## Pt5Lu3 (20-21) [No. 189]
DFT (r2SCAN) results
surface energy: 1.5 J/m2

## CrP2O7 (012) [No. 4]
r2SCAN+U+rVV10 results
remark: may be polar
surface energy: 1.0 J/m2

## Cu7AgP8N16 (102) [No. 82]
DFT-PBEsol results
remark: may be polar
surface energy: 1.5 J/m2

## Ti3ZrN4 (010) [No. 65]
DFT (r2SCAN) results
surface energy: 1.5 J/m2

## NbTe5 [Cmcm], (010) surface
r2SCAN+D4 results
surface energy: 0.1 J/m2

## Zn9Co3Sc (11-1) [No. 12]
DFT (r2SCAN) results
surface energy: 1.4 J/m2

## CoMgGe2 (010) [No. 63], NM calculation
DFT (r2SCAN) results
surface energy: 1.0 J/m2

## Mn2Fe3Ga3 [C2/m], (010) surface
DFT (r2SCAN) results
surface energy: 1.4 J/m2

## 2H-tantalum(IV) selenide (0001)
vdW-DF3-opt2 results
surface energy: 0.2 J/m2

## L12 Mn3Sb [Pm-3m], (100) surface
DFT (r2SCAN) results
surface energy: 1.1 J/m2

## pyrite-type platinum dinitride (201)
r2SCAN+rVV10 results
remark: perhaps lowered by a distortion
surface energy: 2.5 J/m2

## Lu7Y8MnO32 (03-2) [No. 1]
DFT (r2SCAN) results
surface energy: 1.0 J/m2

## IrBiSe (110) [No. 198]
DFT (r2SCAN) results
surface energy: 1.2 J/m2

## WYSrNaO6 (11-1) [No. 4]
DFT (r2SCAN) results
surface energy: 1.2 J/m2

## BiAuPd2 (111) [No. 225]
r2SCAN+rVV10 results
surface energy: 1.2 J/m2

## ZrHf (20-21) [No. 187]
DFT (LDA) results
surface energy: 2.0 J/m2

## Fe2W (11-20) [No. 194]
DFT (r2SCAN) results
surface energy: 2.9 J/m2

## Magnéli phase V5O9 (10-1)
r2SCAN+rVV10 results
surface energy: 1.4 J/m2

## Sn3Hf5 (11-22) [No. 193]
DFT (r2SCAN) results
surface energy: 1.6 J/m2

## La9In4 [I4/m], (121) surface
DFT (r2SCAN) results
surface energy: 0.9 J/m2

## La2Zn3Ga5 [P-4m2], (103) surface
DFT (r2SCAN) results
surface energy: 1.0 J/m2

## CdAgSb (331) [No. 216]
r2SCAN+rVV10 results
surface energy: 0.7 J/m2

## chalcopyrite CuBSe2 (110)
r2SCAN+rVV10 results
surface energy: 0.5 J/m2

## Ga9Co4Ti11 (010) [No. 65]
DFT (r2SCAN) results
surface energy: 1.9 J/m2